[r2SCAN shifted to the HSE06 gap] orthorhombic IrSnCuS4 (Imma, no. 74): calculated absorption onset relative to the band gap = 0.37 eV, photon energy hν at the 10 per micron onset of direct absorption = 2.44 eV, direct absorption coefficient at 589 nm = 2.4 per μm, ideal PCE at 0.5 μm absorber thickness (direct transitions only) = 19.4 %
[r2SCAN shifted to the HSE06 gap] orthorhombic ZrCuAgS3 (Cmcm, no. 63): calculated absorption onset relative to the band gap = 0.05 eV, photon energy hν at the 10 per micron onset of direct absorption = 2.42 eV, direct absorption coefficient at 589 nm = 4.9 per μm, ideal PCE at 0.5 μm absorber thickness (direct transitions only) = 31.3 %
[r2SCAN+rVV10 shifted to the HSE06 gap] rhombohedral Eu2SeAt2 (R-3m, no. 166): calculated absorption onset relative to the band gap = 0.25 eV, photon energy hν at the 10 per micron onset of direct absorption = 1.93 eV, direct absorption coefficient at 589 nm = 30 per μm, ideal PCE at 0.5 μm absorber thickness (direct transitions only) = 20.7 %
[r2SCAN+rVV10 shifted to the HSE06 gap] Ba5TeS4 (C2/m): calculated absorption onset relative to the band gap = 0.26 eV, photon energy hν at the 10 per micron onset of direct absorption = 3.26 eV, direct absorption coefficient at 589 nm = 0.00 per μm, ideal PCE at 0.5 μm absorber thickness (direct transitions only) = 7.1 %
[r2SCAN shifted to the HSE06 gap] triclinic SnLa12Ge4S28 (P1, no. 1): calculated absorption onset relative to the band gap = 0.17 eV, photon energy hν at the 10 per micron onset of direct absorption = 3.64 eV, direct absorption coefficient at 589 nm = 0.00 per μm, ideal PCE at 0.5 μm absorber thickness (direct transitions only) = 10.3 %
[r2SCAN shifted to the HSE06 gap] CaMgSi (Pnma): calculated absorption onset relative to the band gap = 0.80 eV, photon energy hν at the 10 per micron onset of direct absorption = 1.62 eV, direct absorption coefficient at 589 nm = 58 per μm, ideal PCE at 0.5 μm absorber thickness (direct transitions only) = 3.1 %
[r2SCAN+U shifted to the HSE06 gap] tetragonal FeNiTeO6 (P42nm, no. 102): calculated absorption onset relative to the band gap = 0.05 eV, photon energy hν at the 10 per micron onset of direct absorption = 1.60 eV, direct absorption coefficient at 589 nm = 51 per μm, ideal PCE at 0.5 μm absorber thickness (direct transitions only) = 30.6 %
[r2SCAN shifted to the HSE06 gap] orthorhombic MgAcON (Pca21, no. 29): calculated absorption onset relative to the band gap = 0.27 eV, photon energy hν at the 10 per micron onset of direct absorption = 3.51 eV, direct absorption coefficient at 589 nm = 0.00 per μm, ideal PCE at 0.5 μm absorber thickness (direct transitions only) = 13.5 %